Simulation summary

beta-Si3N4, Zn incorporated on the Si sublattice, charge 0, spin 1, about Cs symmetry, nucleus: N with 3 Si at 1.73 to 1.76 Å, 2.84 Å from the atom with the most spin, mean of 2 alike by HSE → ¹⁴N A-tensor eigenvalue of smallest magnitude 0.39 MHz, ¹⁴N A-tensor eigenvalue of intermediate magnitude 0.44 MHz, principal ¹⁴N hyperfine coupling constant of largest magnitude 6.94 MHz, part of the ¹⁴N hyperfine constant a_iso due to core-electron spin polarization -2.08 MHz